[r2SCAN] MgRuNiGa in F-43m: a-axis length = 5.959 Å, density ρ = 7.965 g/cm3, average distance from each atom to its closest neighbor = 2.581 Å, smallest interatomic separation = 2.581 Å
[rVV10] Pd5BiSe2 in I4/mmm, sheet, 3 layers: work function Φ = 4.79 eV
[PBEsol] Ta₅Ga₂C₃ in R3̄m, #166: B0 = 231 GPa
[PBEsol] PtCu₂, thin film exposing the (001) face, slab thickness of about 11 Å: work function Φ = 5.38 eV
[r2SCAN] orthorhombic LaInO3 in Pnma, Re substituting for In, 25% Re: total magnetic moment per cell = 2 μB
[r2SCAN] LiAgGa₂S₄ in I4̄, #82, Pb dopant on an Ag site (Pb_Ag), 1 of 4 replaced: calculated largest Eg near the Fermi energy = 1.813 eV, calculated HOMO-LUMO gap = 0.000 eV
[HSE06] La₃Ag₃In in P1̄, #2, neutral B at an interstitial site (Bᵢ), simulation box of 28 atoms: near-Fermi-level density of states (DOS, window half-width ≈ 0.4 eV) = 0.752 states/eV per atom
[r2SCAN+rVV10] YSc₂N₃ in P4/nmm, #129, (100)-oriented surface, 9.8 Å thin film: calculated minimum direct energy gap = 0.944 eV